{"formula": "trigonal Zr₅₇O₂₃", "sg": "P321", "xc": "r²SCAN", "shear elastic modulus [GPa]": 74, "Young's modulus E [GPa]": 191}
{"formula": "Ti2TaFe6AlSi2", "sg": "Immm", "xc": "r2SCAN+rVV10", "shear elastic modulus [GPa]": 168, "Young's modulus E [GPa]": 411}
{"formula": "Ba6Ge2O", "sg": "P21/c", "xc": "r²SCAN", "shear elastic modulus [GPa]": 12, "Young's modulus E [GPa]": 31}
{"formula": "monoclinic Y₉Co₈Ga₂Al₅", "sg": "Pm", "xc": "r²SCAN", "shear elastic modulus [GPa]": 40, "Young's modulus E [GPa]": 101}
{"formula": "monoclinic KAgTeS₃", "sg": "P2₁/c", "xc": "r2SCAN+rVV10", "shear elastic modulus [GPa]": 11, "Young's modulus E [GPa]": 29}
{"formula": "monoclinic NiMn₇O₁₆", "sg": "P2/m", "xc": "r²SCAN", "shear elastic modulus [GPa]": 104, "Young's modulus E [GPa]": 274}
{"formula": "Rb14Si4Te3F24", "sg": "R3", "xc": "r²SCAN", "shear elastic modulus [GPa]": 7, "Young's modulus E [GPa]": 20}
{"formula": "tetragonal LiMg₄Zn₂AlO₈", "sg": "I4/mmm", "xc": "r2SCAN+rVV10", "shear elastic modulus [GPa]": 114, "Young's modulus E [GPa]": 282}
{"formula": "tetragonal Ra₂InSb₂F", "sg": "P-4m2", "xc": "r2SCAN+rVV10", "shear elastic modulus [GPa]": 25, "Young's modulus E [GPa]": 62}
{"formula": "InGaTe2", "sg": "Cm", "xc": "r²SCAN", "shear elastic modulus [GPa]": 10, "Young's modulus E [GPa]": 24}
{"formula": "half-Heusler MgCuSb", "xc": "r²SCAN", "shear elastic modulus [GPa]": 44, "Young's modulus E [GPa]": 110}
{"formula": "trigonal Nb₄P₂N₃", "sg": "P-3m1", "xc": "r²SCAN", "shear elastic modulus [GPa]": 137, "Young's modulus E [GPa]": 348}
{"formula": "monoclinic GeSe₂", "sg": "P2₁/c", "xc": "r2SCAN+D4", "shear elastic modulus [GPa]": 8, "Young's modulus E [GPa]": 19, "lab value": "GeSe2 (amorphous): shear modulus = 10 GPa, Young's modulus = 27.5 GPa"}
{"formula": "Hg2TiTe4", "sg": "I-4", "xc": "r2SCAN+rVV10", "shear elastic modulus [GPa]": 11, "Young's modulus E [GPa]": 28}
{"formula": "hexagonal GeO₂", "xc": "r²SCAN", "shear elastic modulus [GPa]": 27, "Young's modulus E [GPa]": 67, "lab value": "GeO2 (amorphous): Young's modulus = 43 GPa; GeO2 (amorphous, vitreous): shear modulus = 18.1 GPa (298 K)"}
{"formula": "trigonal Sc₃C₂", "sg": "P3m1", "xc": "r²SCAN", "shear elastic modulus [GPa]": 66, "Young's modulus E [GPa]": 163}